Simulation summary

TaFe2Ru9Ga2Al4 (space group C2/m), double counting: fixed, bands: r2scan, kelvin: 600 by r2SCAN+DMFT at 600 K with a fixed double counting, paramagnetic, with an assumed rate for phonons (remark: sensitive to the assumed scattering) → S (DMFT, 600 K) 46 μV K⁻¹